Computed values

WC predicts that Nb2Si (I4/mcm, tetragonal) (lattice fixed to that of Zr2Si) has an electronic density of states near the Fermi level (within about 0.2 eV) of 0.752 states/eV per atom.

r²SCAN+rVV10 predicts that BaCrNiAs2 (I-4m2, tetragonal) (under biaxial strain of +2.4% in the (100) plane) (remark: doubtful) has an electronic density of states near the Fermi level (within about 0.2 eV) of 0.343 states/eV per atom, a spin polarization P close to the Fermi level of 93.32 %, a maximum spin magnetic moment on a single atom of 2.895 μ_B, an energy relative to the unstrained structure of 10.23 meV atom⁻¹ and a mean in-plane normal stress in the tension-positive convention of 3.168 GPa.

DFT (LDA) gives Co3GaAl2 (P4/mmm, tetragonal) an electronic density of states near the Fermi level (within about 0.2 eV) of 0.543 states/eV per atom.

DFT (r2SCAN) predicts that YZrZn6 (P-6m2, hexagonal) has an electronic density of states near the Fermi level (within about 0.2 eV) of 0.417 states/eV per atom.

mBEEF gives ScHfSnN (P63mc, hexagonal) an electronic density of states near the Fermi level (within about 0.2 eV) of 0.378 states/eV per atom.

rVV10 predicts that Hf2TiSe3Te3 (P3m1, trigonal) (at 1 gigapascals) has an electronic density of states near the Fermi level (within about 0.2 eV) of 0.310 states/eV per atom.

N12-SX predicts that CaAg2In (Fm-3m) (at 4.5 GPa) has an electronic density of states near the Fermi level (within about 0.2 eV) of 0.328 states/eV per atom and a mean magnitude of the group velocity on the Fermi surface of 9.921 10⁵ m/s.

r²SCAN+SOC gives Ti6GaAs2 (P-62m, hexagonal) an electronic density of states near the Fermi level (within about 0.2 eV) of 0.399 states/eV per atom.